Computed values

Within PET-OMat-S (machine-learned potential), YNbGe (P4/nmm) (remark: doubtful: the cell is unstable against strain in DFT) is found to have an elastic constant C11 of 99.87 GPa, an elastic constant C12 of 103.6 GPa, an elastic constant C13 of 59.47 GPa, an elastic constant C33 of 158.1 GPa and an elastic constant C44 of 52.22 GPa.